Calculated properties

La4OsRhCl2 (space group P2/m) by r²SCAN+rVV10 → per-atom electron population of the occupied Rh(4d) states 8.3, centroid of the occupied Rh 4d PDOS (EF = 0) -2.53 eV, per-atom electron population of the occupied Cl(3p) states 5.4, centroid of the occupied Cl 3p PDOS (EF = 0) -6.05 eV
Ca2Pd12As7 (space group P-3) by DFT (r2SCAN) → volume 17.0 A^3/atom
PdSb₂ (space group Pnnm) by DFT (r2SCAN) (remark: metallic, and in good metals electrons carry most of the heat) → electron thermal conductivity ke at room temperature (WF law) 40 W/mK, Pugh's ratio B/G 2.68, speed of longitudinal sound waves 4.15 km s⁻¹, sound velocity vT (shear mode) 2.07 km s⁻¹, Debye-averaged speed of sound 2.33 km s⁻¹, Debye temperature 240 K, κL,min 0.56 W/mK
Ba2AgPuO6 (space group I4/m) by DFT (r2SCAN) → volume 16.0 A^3/atom